formula, system, method, "distance from the Sc atom to its nearest neighbour, C (charge 0) [Å]", displacement of the Sc atom from the lattice site (charge 0) [Å], "distance from the Sc atom to its nearest neighbour, C (charge -1) [Å]", displacement of the Sc atom from the lattice site (charge -1) [Å]
zinc-blende carborundum, Sc dopant on a Si site, HSE, 2.10, 0.11, 2.10, 0.01